First-principles data

Within r2SCAN+rVV10 on rescaled rev-vdW-DF2 geometries, the Mg_Ni defect at a site 5.2 Å under the (100) surface of ferromagnetically ordered Ni (remark: the same calculation in rev-vdW-DF2 missed its lab check on pure metals) is found to have an E_sub (Mg from Mg(s), Ni to FM Ni(s)) of 0.06 eV. Pd substituting for one Rh atom in the first layer of the Rh(100) surface was studied in RPBE on rescaled rev-vdW-DF2 geometries (remark: the same calculation in rev-vdW-DF2 missed its lab check on pure metals), where its reaction energy ΔE for host + Pd(s) → Pd-substituted host + Rh(s) equals -0.29 eV and its E_seg (vs. equivalent site 3.7 Å deep, negative when this site is preferred) equals -0.57 eV. Mg at one outermost-plane Si site of the Si-terminated hexagonal MoSi₂(101̄1) slab was studied in RPBE on rescaled rev-vdW-DF2 geometries (remark: the same calculation in rev-vdW-DF2 missed its lab check on pure metals), where its reaction energy ΔE for host + Mg(s) → Mg-substituted host + Si(s) equals 0.28 eV and its E_seg (vs. equivalent site 4.5 Å deep, negative when this site is preferred) equals -1.09 eV. an Zn atom occupying an Ti site in amorphous TiSi (mean over sites) was studied in RPBE on r2SCAN geometries (remark: not checked against measurements; a learned potential made the glass), where its substitutional defect formation energy (bulk Zn and bulk Ti reservoirs) equals 1.35 eV. Within r2SCAN+rVV10 on rescaled rev-vdW-DF2 geometries, Mg in place of one Zr atom 4.6 Å below the Si-terminated ZrSi2(021) surface (axes c < a < b) (remark: the same calculation in rev-vdW-DF2 missed its lab check on pure metals) is found to have a reaction energy ΔE for host + Mg(s) → Mg-substituted host + Zr(s) of 3.22 eV. Within r2SCAN+rVV10 on rescaled rev-vdW-DF2 geometries, substitutional Ni at a site 0.7 Å below the Mo(111) surface (remark: the same calculation in rev-vdW-DF2 missed its lab check on pure metals) is found to have an energy of substituting an atom from ferromagnetic solid nickel for molybdenum, with the removed atom going to solid molybdenum of 0.03 eV and an E_seg (vs. equivalent site 5.2 Å deep, negative when this site is preferred) of -1.16 eV. Within RPBE on rescaled rev-vdW-DF2 geometries, the I_Si defect 5.1 Å beneath the Si/Ti-terminated (0001) surface of Ti₅Si₃ (remark: the same calculation in rev-vdW-DF2 missed its lab check on pure metals; run without spin, though it may be magnetic) is found to have a ΔE for host + HI(g) → host with I replacing one Si + ½ H₂(g) + Si(s) of 3.07 eV. Within RPBE on rescaled rev-vdW-DF2 geometries, Ir in place of one N atom in the top plane of the TiN(100) surface (Ir relaxes off the site) (remark: the same calculation in rev-vdW-DF2 missed its lab check on pure metals; run without spin, though it may be magnetic) is found to have a defect formation energy of substitutional Ir at N site, referenced to elemental solid Ir and gaseous NH₃ minus 3/2 H₂ of 1.82 eV and an E_seg (vs. equivalent site 4.3 Å deep, negative when this site is preferred) of -4.41 eV. stepped Ru(101̄5) with one top-plane Ru atom replaced by Zr was studied in r2SCAN+rVV10 on rescaled rev-vdW-DF2 geometries (remark: the same calculation in rev-vdW-DF2 missed its lab check on pure metals), where its reaction energy ΔE for host + Zr(s) → Zr-substituted host + Ru(s) equals -2.03 eV and its E_seg (vs. equivalent site 3.9 Å deep, negative when this site is preferred) equals -1.38 eV. Within BEEF-vdW on rescaled rev-vdW-DF2 geometries, substitutional S on a top-layer Ti site of the Si/Ti-terminated C54 TiSi₂(131) surface (axes a < b < c, S relaxes off the site) (remark: the same calculation in rev-vdW-DF2 missed its lab check on pure metals; metastable, as the impurity lies lower away from the site) is found to have a reaction energy for substituting S for Ti, consuming H₂S(g) and releasing H₂(g) and Ti(s) of 0.59 eV and an E_seg (vs. equivalent site 4.6 Å deep, negative when this site is preferred) of -3.16 eV. antisite titanium on the silicon sublattice of TiSi at 0.7 Å depth from the Si/Ti-terminated (210) surface (axes b < c < a) was studied in RPBE on rescaled rev-vdW-DF2 geometries (remark: the same calculation in rev-vdW-DF2 missed its lab check on pure metals), where its reaction energy ΔE for host + Ti(s) → Ti-substituted host + Si(s) equals 2.40 eV and its E_seg (vs. equivalent site 5.0 Å deep, negative when this site is preferred) equals -0.22 eV. Within BEEF-vdW on rescaled rev-vdW-DF2 geometries, Zn_Al in NiAl(100) (Al termination, depth 2.9 Å) (remark: the same calculation in rev-vdW-DF2 missed its lab check on pure metals; the clean slab may be magnetic) is found to have a reaction energy ΔE for host + Zn(s) → Zn-substituted host + Al(s) of 0.70 eV. Pd_Si in NbSi₂(101̄2) (Si termination, depth 0.4 Å) was studied in BEEF-vdW on rescaled rev-vdW-DF2 geometries (remark: the same calculation in rev-vdW-DF2 missed its lab check on pure metals), where its reaction energy ΔE for host + Pd(s) → Pd-substituted host + Si(s) equals 0.45 eV and its E_seg (vs. equivalent site 4.1 Å deep, negative when this site is preferred) equals -1.09 eV. Within BEEF-vdW on rescaled rev-vdW-DF2 geometries, one Rh atom filling a single W vacancy 3.1 Å beneath the Si-terminated (112) facet of tetragonal-phase WSi₂ (remark: the same calculation in rev-vdW-DF2 missed its lab check on pure metals) is found to have a reaction energy ΔE for host + Rh(s) → Rh-substituted host + W(s) of -0.22 eV and an E_seg (vs. equivalent site 5.1 Å deep, negative when this site is preferred) of -0.31 eV. Within BEEF-vdW on rescaled rev-vdW-DF2 geometries, the Sb_Al defect 2.1 Å beneath the Al/Ru-terminated (110) surface of RuAl (remark: the same calculation in rev-vdW-DF2 missed its lab check on pure metals) is found to have a substitution energy of Sb for Al (Sb referenced to gas-phase SbH₃ minus 3/2 H₂, Al to solid Al) of -0.21 eV and an E_seg (vs. equivalent site 4.2 Å deep, negative when this site is preferred) of 0.03 eV. H substituting for one Si atom at a depth of 3.3 Å in Ni/Si-terminated NiSi(010) (axes b < a < c, H sits at the side of the vacancy, whose formation is included) was studied in BEEF-vdW on rescaled rev-vdW-DF2 geometries (remark: the same calculation in rev-vdW-DF2 missed its lab check on pure metals), where its E_f(H_Si) with μ_H = ½ E(H₂, g) and μ_Si from bulk Si equals 1.67 eV and its E_seg (vs. equivalent site 5.0 Å deep, negative when this site is preferred) equals 0.07 eV.